Calculated properties

Sn substitution for Si at the (112)[1-10] symmetric tilt GB in C11b-type MoSi2 (one segregated atom for every 0.82 nm² of boundary) was studied in PBEsol (remark: not checked against measurements; the solute relaxes over 1 Å off that site), where its segregation energy at the most stable site, relative to a substitutional site in bulk MoSi2 (negative = favorable segregation) equals -0.92 eV.